trigonal Li$_2$MnN$_2$ (P-3m1, no. 164) (+0.75% uniaxial strain parallel to [1-100]) was studied in hybrid DFT (HSE06), where its magnetic moment equals 0.6 Bohr magnetons per atom.